Simulation summary

Task: estimate the r²SCAN, of the electrons alone, at long wavelengths result for Tc3SnAs6 in Cmce.
Answer: refractive index 5.030 and birefringence 0.048

Task: estimate the DFT (r2SCAN) result for hexagonal Zr2Be3Si in P-6m2, #187.
Answer: density 4.70 g/cm³, cohesive energy 5.07 eV/atom and states at Fermi level 0.371 per eV per atom

Task: estimate the DFT (r2SCAN) result for monoclinic CaHf2S4 in P2/m, #10.
Answer: least plasma energy over polarisations 1.89 eV, share of sunlight that a flat surface absorbs 56 %, plasmonic quality −ε1/ε2 at 633 nm 0.00, reflectance at 633 nm 15 %, transmittance of daylight through a film 10 nm thick 79 % and contrast of the reflectance between polarisations at 633 nm 22 points

Q: What does r²SCAN+rVV10 give for orthorhombic ThBN in Cmcm, #63?
A: The volume is 13.4 Å³ per atom.